r2SCAN+rVV10//rev-vdW-DF2 run on O adatom on Rh(211) precovered with 7.5 O atoms per nm², A = 1.07 nm² (remark: the same calculation in rev-vdW-DF2 missed its lab check on clean surfaces; the slab's lower magnetic state isn't used) finished: formation energy relative to H2O(g) and H2(g) = 1.13 eV, shift in adsorption energy vs. the clean surface (positive if weaker) = 1.02 eV